Compound  Method  Entropy change from separated reactants to the transition state on the singlet potential energy surface at 298 K and 1 bar [J/(mol K)]  ZPE contribution to ΔH‡ relative to the separated reactants on the singlet surface [kJ mol⁻¹]
reaction of BCl3 with HI to form BCl2I and HCl in the gas phase  ωB97X-D3(BJ)  -133.4  -3.6